1. IO2RaSb (Cmcm, no. 63): r2SCAN+rVV10 splitting of the top two valence bands 0.78 eV